## BiGa (P1̄, no. 2)
HSE06 results
calculated band gap with spin-orbit coupling: 0.00 eV

## AuRh₄Ti₅ (Pmmm, no. 47)
r2SCAN results
calculated band gap with spin-orbit coupling: 0.00 eV

## MgHfZr2N (P4/mmm)
r2SCAN results
calculated band gap with spin-orbit coupling: 0.00 eV

## ScTm₃Na₄Te₈ (R3̄m, no. 166)
HSE06 results
remark: 4f levels left out
calculated band gap with spin-orbit coupling: 1.38 eV

## PtPdRh (P3m1, no. 156)
r2SCAN results
calculated band gap with spin-orbit coupling: 0.00 eV

## Cu₂Pt₃Fe₂ (Cmmm, no. 65)
r2SCAN results
calculated band gap with spin-orbit coupling: 0.00 eV

## Au₄AgSr₂Ge₃ (P4̄m2, no. 115)
r2SCAN results
calculated band gap with spin-orbit coupling: 0.00 eV

## W₂VNb (Immm, no. 71)
r2SCAN results
calculated band gap with spin-orbit coupling: 0.00 eV